{"formula": "ordered BaZr0.5Ti0.5O3", "sg": "Fm-3m, No. 225", "xc": "PET-MAD-S 1.6 (machine-learned potential)", "remark": "doubtful: the cell and its end members may not have kept one structure", "ΔE_mix vs. Pm-3m BaZrO3 and Pm-3m BaTiO3 [meV/atom]": -2.749}